Simulation summary

[DFT (r2SCAN)] CaF2 (space group P42/mnm): calculated band gap = 7.39 eV [experimental value: CaF2 (Fm-3m): band gap 12.1 eV]
[LDA (VWN)] LaMnFe (space group Imma): calculated band gap = 0.00 eV
[MACE-MPA-0 (machine-learned potential)] Cd2TiGeO6 (space group R3): energy of formation = -1.98 eV per atom
[HSE06@PBE] RbAgO (space group I4/mmm), cell parameters taken from CsAgO: calculated band gap = 2.83 eV
[DFT (r2SCAN)] W2NbC3 (space group P-3m1) (remark: doubtful: it includes the strain energy of another functional's geometry): energy of formation = -0.09 eV per atom
[GLLB-SC] MgZn3Se4 (space group P3m1): hole mass (harmonic mean over directions) = 0.361 m_e
[DFT (LDA)] TiSn3S8 (space group R-3m): lowest optical phonon at the zone centre (negative if imaginary) = -69.48 cm⁻¹
[AM05] Ba2TiMnO6 (space group P4/mmm) (remark: not the ground state): density of states at the Fermi level = 0.152 states/eV per atom, spin polarisation near the Fermi level = 100 %, largest spin moment on one atom = 2.698 μB
[DFT-PBEsol] Cu2GaAlS4 (space group I-4): volume = 18.2 Å³ per atom
[revPBE] Sn3GeSi2N8 (space group Pm), biaxially strained by -2.25% in the (001) plane, cell otherwise fixed: calculated smallest direct gap = 1.288 eV
[DFT-PBE] Fe8Ni4As5 (space group I4/m): net moment = 0.88 μB per atom
[DFT-PBE] Al2NP (space group P3m1), uniaxial strain ε = +1.2% along [1-100]: calculated band gap = 0.00 eV
[DFT (LDA)] HfTiZr2O8 (space group P-42m), uniaxial strain ε = -3% along [001]: volume = 10.3 Å³ per atom
[DFT (r2SCAN)] ZrWN2 (space group P-6m2): density of states within about 0.2 eV of the Fermi level = 0.131 states/eV per atom
[DFT-PBE] TaWAl4 (space group Cmmm), cell parameters taken from TaWSi4: density of states within about 0.2 eV of the Fermi level = 0.902 states/eV per atom
[hybrid DFT (HSE06)] Sr2PH (space group P3m1): calculated smallest direct gap = 2.302 eV
[DFT (r2SCAN)] LuPb2SbO6 (space group P4/mmm) (remark: doubtful): hole mass (harmonic mean over directions) = 0.863 m_e
[DFT-PBE] Cr2WMoN4 (space group Cm), biaxially strained by +2.4% in the (100) plane, cell otherwise fixed: density of states within about 0.2 eV of the Fermi level = 0.643 states/eV per atom, energy relative to the unstrained cell = 21.89 meV/atom, mean in-plane stress, positive in tension = 15.10 GPa
[PBE+D3(BJ)] InGa3TeSe3 (space group P3m1), +1.2% shear, axes [1-100] and [11-20]: calculated smallest direct gap = 0.250 eV
[DFT-PBEsol] AgSbS2 (space group R3m) (remark: doubtful): static permittivity = 45.8
[DFT-PBEsol] Na4RuIrO6 (space group C2): net moment = 0.25 μB per atom
[MACE-MPA-0 (machine-learned potential)] Cd6S2Se3Te (space group P31m), uniaxial strain ε = +1.2% along [0001]: energy relative to the unstrained cell = 0.752 meV/atom, uniaxial stress, positive in tension = 0.681 GPa
[DFT-PBE] K3NaCu4Mo4N8 (space group I-4m2), under an applied pressure of 3 GPa: lattice constant a = 7.241 Å, lattice constant c = 12.05 Å, density = 4.679 g/cm³, mean distance to the nearest neighbour = 2.144 Å, shortest distance from N to its first shell of neighbours = 1.964 Å, longest distance from N to its first shell of neighbours = 2.130 Å
[r2SCAN+D3(BJ)] Sn2GeSe6 (space group P-31m) (remark: without LO-TO splitting): top optical phonon = 267 cm⁻¹